DFT results

We ran r2SCAN+rVV10 on Br-covered CoSi₂(111), Si-Co-Si trilayer terminated (12.8 Br per nm², starting from the bare surface) (1.10 nm² slab cell) (remark: a rebuilt layer, which a real surface needn't reach; from a provisional projection) and found that its mean ICOHP of the intact back bonds to Si before the modification (surface Co bonded to 1 Br of the added atoms) is -1.99 eV and its mean ICOHP of the intact back bonds to Si after the modification (surface Co bonded to 1 Br of the added atoms) is -1.91 eV.

We ran r2SCAN+rVV10 on the (010) surface of NiSi (indexed in Pnma with b as the shortest axis), initially clean, following adsorption of 3.5 sulfur atoms per nm² (1.13 nm² slab cell) (remark: a rebuilt layer, which a real surface needn't reach; from a provisional projection; the starting surface has a lower form) and found that its mean ICOHP of the intact back bonds to Si before the modification (surface Ni bonded to 1 S of the added atoms) is -2.15 eV and its mean ICOHP of the intact back bonds to Si after the modification (surface Ni bonded to 1 S of the added atoms) is -2.18 eV.

When 4H-SiC(000-1), with one H on each top C atom, after adsorbing 2.0 HCl per nm² (0.98 nm² cell) is calculated with r2SCAN+rVV10 (remark: a rebuilt layer, which a real surface needn't reach; from a provisional projection; on the hexagonally stacked one of this polytype's two terraces), the mean ICOHP of the intact back bonds to Si before the modification (surface C bonded to 1 H of the added atoms) is -7.20 eV and the mean ICOHP of the intact back bonds to Si after the modification (surface C bonded to 1 H of the added atoms) is -7.36 eV.

When initially clean Si(111)-(2×2) adatom–rest-atom surface after adsorption of 1.3 Cl atoms per nm² (1.53 nm² slab cell) is calculated with r2SCAN+rVV10 (remark: from a provisional projection), the mean ICOHP of the intact back bonds to Si before the modification (surface Si bonded to 1 Cl of the added atoms) is -5.51 eV and the mean ICOHP of the intact back bonds to Si after the modification (surface Si bonded to 1 Cl of the added atoms) is -5.66 eV.